Computed values

Q: What does RPBE on r²SCAN geometries give for vacancy-assisted scandium migration in rhodium aluminide (RhAl) in Pm-3m (substitutional on the Rh site, paired with a Rh vacancy, chemical potentials limited by the elemental phases or spontaneous vacancy formation, competing compounds neglected) (remark: the same calculation in r2SCAN missed its lab check; may not be converged with the cell's size; an upper bound; diffusion in real samples may be far faster)?
A: The activation energy of diffusion with equilibrium vacancies, Rh-rich is 4.73 eV and the activation energy of diffusion with equilibrium vacancies, Al-rich is 3.14 eV.

Task: estimate the RPBE result for ruthenium monosilicide (RuSi) in Pm-3m (under [110] uniaxial compressive stress) (remark: past the first instability in r2SCAN).
Answer: compressive load per unit instantaneous area at 10% axial shortening 32.6 GPa, compressive load per unit instantaneous area at 12% axial shortening 36.9 GPa, compressive load per unit instantaneous area at 13.1% axial shortening 37.2 GPa, compressive load per unit instantaneous area at 13.6% axial shortening 37.1 GPa, compressive load per unit instantaneous area at 14% axial shortening 36.7 GPa and compressive load per unit instantaneous area at 14.5% axial shortening 36.2 GPa

Q: What does r²SCAN ΔSCF on r²SCAN+rVV10 geometries give for an O atom (bonded to N) of intact adsorbed Co(CO)3(NO) on bare Rh(111) (coverage 1.01 per nm²) (remark: its lab check passed, but had no case like this; at best metastable, as a reacted form is lower; a charge-transfer final state, so the main line may lie higher)?
A: The O 1s core-level binding energy (CLBE, Fermi-level reference, aligned to one measured peak) is 532.70 eV.

Task: estimate the r²SCAN+rVV10 with HSE06 band edges result for interstitial magnesium in B1 lead monoselenide (under the most favourable growth conditions for the dopant, Δμ_Mg = -1.61 eV relative to the elemental phase) (remark: a lower state may be missing; not checked against measurements).
Answer: formation energy E_f of the defect with charge +2 for a Fermi level at the top of the valence band 0.34 eV and formation energy for E_F in the middle of the band gap 1.06 eV